{"formula": "Ca2RhNiZn", "sg": "Imm2", "case": "at 9 GPa", "xc": "PET-OMat-S (machine-learned potential)", "remark": "without LO-TO splitting", "highest Γ-point phonon frequency [1/cm]": 256}
{"formula": "TiMoTe4", "sg": "P-6m2", "xc": "DFT (LDA)", "volume per atom [A^3/atom]": 24.2}
{"formula": "tetragonal SnPb2CGe2", "sg": "I-4m2", "xc": "DFT (LDA)", "volume per atom [A^3/atom]": 25.7}
{"formula": "As3Se2", "sg": "R-3m", "xc": "DFT-HSE06", "remark": "doubtful: it relaxed to a cell whose proportions differ from the given one's by over 8%", "volume per atom [A^3/atom]": 23.0}
{"formula": "rhombohedral MgSc2HfO6", "sg": "R-3", "xc": "PET-OMAD-S (machine-learned potential)", "Hill shear modulus [GPa]": 74.72, "isotropic Young's modulus in the Voigt–Reuss–Hill (VRH) scheme [GPa]": 186.3, "C11 [GPa]": 341.4, "C12 [GPa]": 121.1, "C13 [GPa]": 44.43, "C33 [GPa]": 138.9}
{"formula": "orthorhombic ScCoZn", "sg": "Imma", "xc": "DFT-r2SCAN", "compression modulus [GPa]": 129}
{"formula": "cubic Y3SnSb4", "sg": "Pm-3m", "xc": "vdW-DF2", "remark": "doubtful", "Hill shear modulus [GPa]": 25.73, "isotropic Young's modulus in the Voigt–Reuss–Hill (VRH) scheme [GPa]": 65.61, "Hill-averaged Poisson ratio": 0.275, "v_L (polycrystal) [km/s]": 3.886, "polycrystalline transverse sound velocity [km/s]": 2.165, "Debye temperature Θ_D from the average sound velocity [K]": 223.8}
{"formula": "tetragonal MgZr3", "sg": "I4/mmm", "xc": "DFT-r2SCAN", "lowest zone-centre optic mode frequency (negative when imaginary) [1/cm]": 104.8}
{"formula": "tetragonal Rh2ZnIn", "sg": "P4/mmm", "xc": "DFT-PBEsol", "Debye temperature Θ_D from the average sound velocity [K]": 373.0}
{"formula": "trigonal CV2", "sg": "P-3m1", "case": "uniaxial strain ∥ [11-20]: -1.2%", "xc": "DFT (LDA)", "electronic density of states near the Fermi level (within about 0.2 eV) [states/eV per atom]": 0.550, "elastic strain energy [meV atom⁻¹]": 1.652, "longitudinal stress in uniaxial tension (+) or compression (−) [GPa]": -4.343}
{"formula": "orthorhombic BaSb2O6", "sg": "Pbam", "xc": "DFT-PBEsol", "remark": "without LO-TO splitting", "highest Γ-point phonon frequency [1/cm]": 727}
{"formula": "monoclinic SnFBr", "sg": "C2/m", "xc": "rVV10", "lowest zone-centre optic mode frequency (negative when imaginary) [1/cm]": 27.74}